Computed values

Q: What does r²SCAN give for RbKHgSb (space group P-3m1, #164)?
A: The enthalpy of formation is -0.4 eV atom⁻¹.

Task: estimate the PBEsol+DMFT result for HfPdSb (space group P-62m, #189) (-0.5% biaxial strain parallel to (0001)).
Answer: largest long-lived d-shell local moment in the paramagnetic state 0.008 Bohr magnetons, maximum equal-time d-shell moment 0.705 Bohr magnetons and quasiparticle mass renormalization 1.005

Q: What does GGA-PBEsol give for Ba₃Nb₂SnO₉ (space group P-3m1, #164) (-1% biaxial strain parallel to (10-10))?
A: The density of states N(E) averaged over approximately E_F ± 0.4 eV is 0.277 states/eV per atom, the E_strain is 2.847 meV atom⁻¹ and the average in-plane stress (σ_xx + σ_yy)/2 (tensile > 0) is -3.140 GPa.

Q: What does r²SCAN give for ZrIrSi (space group P21/m)?
A: The enthalpy of formation is -1.2 eV atom⁻¹.

Q: What does DFT-LDA give for InGe2Te3 (space group Immm) (-1.5% biaxial strain in the (001) plane)?
A: The density of states N(E) averaged over approximately E_F ± 0.2 eV is 0.279 states/eV per atom.

Task: estimate the GGA-PBEsol result for PbSnZnS₃ (space group I4mm, #107).
Answer: density of states N(E) averaged over approximately E_F ± 0.2 eV 0.095 states/eV per atom

Task: estimate the DFT-LDA result for In₈Bi₂AsP₃ (space group Pm, #6).
Answer: density of states N(E) averaged over approximately E_F ± 0.4 eV 0.362 states/eV per atom

Task: estimate the rev-vdW-DF2 result for Ti₂Mo₃ (space group C2/m, #12).
Answer: density of states N(E) averaged over approximately E_F ± 0.2 eV 1.052 states/eV per atom